Simulation summary

Fe2Sr3O4Cl2 (I4/mmm, No. 139), for T = 600 K
functional: r2SCAN+U
lattice thermal conductivity within one 100 nm grain (a): 2.2 W/(m K)
lattice thermal conductivity within one 100 nm grain (b): 2.2 W/(m K)
lattice thermal conductivity within one 100 nm grain (c): 0.65 W/(m K)

sodium hydrogen selenate (P21/c, No. 14), for T = 300 K
functional: r²SCAN
lattice thermal conductivity within one 100 nm grain (a): 1.1 W/(m K)
lattice thermal conductivity within one 100 nm grain (b): 1.2 W/(m K)
lattice thermal conductivity within one 100 nm grain (c): 0.99 W/(m K)